Calculated properties

When a Pb substitutional on Sn in MnCoSn2 [#225] (doped with 25% lead) is calculated with DFT-PBEsol (remark: not the ground state), the spin polarisation near the Fermi level is -50.28 % and the net spin moment of the cell is 6.917 μB.
When RbAu5 [#191] is calculated with LDA+SOC, the calculated band gap is 0.00 eV.
We ran AM05 on the (111) surface of fluorite-type PtSn2 [#225] (film thickness 14.9 Å) (remark: doubtful: it includes the strain energy of another functional's geometry) and found that its surface energy is 0.59 J/m2.
When AlB2N3 [#36] is calculated with MACE-MPA-0+D3(BJ) (machine-learned potential), the energy of mixing from AlN and BN in the P63mc structure is 193.0 meV/atom.